Simulation summary

monoclinic CrVAg$_2$O$_4$ (P2/c); PBE+U; volume 12.8 Å³ per atom
hexagonal Al$_3$Hf$_3$C$_5$ (P6$_3$/mmc); DFT-PBEsol; density of states within about 0.4 eV of the Fermi level 0.084 states/eV per atom